DFT results

With r²SCAN, we obtain for Ir3CuAl4 [I4/mmm] (50% unlike-species pairs, I4/mmm ordering) a DOS within ~0.4 eV of E_F of 0.240 states/eV per atom and an energy relative to the P4/mmm ordering of -1.753 meV atom⁻¹.
With TASK, we obtain for Rb3CoH6 [Fm-3m] ((111)-plane biaxial strain: +2.4%, cell clamped out of plane) a median optical transition energy E_med of 9.098 eV.
With GGA-PBEsol, we obtain for CaY2O4 [Fd-3m] a formation enthalpy of -3.47 eV/atom.
Calculations on NbCu7 [Fm-3m] with PBEsol+DMFT yield a maximum PM-phase persistent d-shell moment of 1.062 μ_B, a largest unscreened (instantaneous) d-shell local moment of 2.026 μ_B and a quasi-particle mass in units of the bare band mass of 1.619.